Computed values

intact Si–O bond near the interface between SiO2 and Si(001), 0.7 Å into the amorphous SiO2 from interface 1, total charge 0, reaction: Si-O + NH3 → Si-NH2 + H-O; r2SCAN (remark: one path at one site in one model; the bonds that change differ from those named; more than one step, with one saddle converged; not checked against measurements); energy of the transition state with respect to the neutral site plus free NH3: 1.94 eV
an O vacancy near the interface of monoclinic HfO2(001) on amorphous SiO2, 2.2 Å into the amorphous SiO2 from interface 1, total charge 0, reaction: among the atoms of Si-Si + NH3, a step that breaks Si-Si and N-H and forms Hf-O, Hf-N, Hf-O, Si-O and Si-H; r2SCAN (remark: one path at one site in one model; a more direct path may be much lower; not checked against measurements); energy of the transition state with respect to the neutral site plus free NH3: 0.36 eV